First-principles data

formula  space group  system  theory  remark  defect formation energy at mid-gap [eV]
ZrCuSiAs-type LaZnAsO  P4/nmm  La on Zn's site, in the growth that favours it most  r2SCAN with HSE06 band edges  -  2.60
AgBSe$_2$  #122  Be dopant on a B site, in the growth that favours it most  r2SCAN with HSE06 band edges  -  -0.69
Ag$_2$CdSnSe$_3$S  #8  F dopant on a S site, in the growth that favours it most  r2SCAN+rVV10 with HSE06 band edges  -  1.14
LaHPo  P-6m2  interstitial Po, in the growth that favours it most  r2SCAN with HSE06 band edges  further charges may be stable  6.21
CaSn2F6  P-1  Li on Ca's site, in the growth that favours it most  r2SCAN+rVV10 with HSE06 band edges  -  0.82
Bi$_4$SnS$_7$  #164  S-site vacancy, site 2d at 1/3 2/3 0.92, in the growth that favours it most  r2SCAN+rVV10 with HSE06 band edges  further charges may be stable  -0.03
BaZrO$_3$  #140  Zr antisite on the Ba site, in the growth that favours it most  r2SCAN with HSE06 band edges  further charges may be stable  -0.80
wurtzite GaN  P63mc  Er on Ga's site, in the growth that favours it most  r2SCAN with HSE06 band edges  -  1.56
alpha-FeP4  P21/c  Si on P's site, site 4e at 0.49 0.22 0.97, in the growth that favours it most  r2SCAN with HSE06 band edges  -  0.42
C$_{17}$H$_{16}$N$_2$  #2  N-site vacancy, site 2i at 0.17 0.87 0.19, in equilibrium with the phases into which the crystal would decompose  r2SCAN+rVV10 with HSE06 band edges  -  0.08
SrCaP2  P-62m  interstitial H, in the growth that favours it most  r2SCAN+rVV10 with HSE06 band edges  -  0.63
HfZrO$_4$  #65  O interstitial, in the growth that favours it most  r2SCAN with HSE06 band edges  -  1.44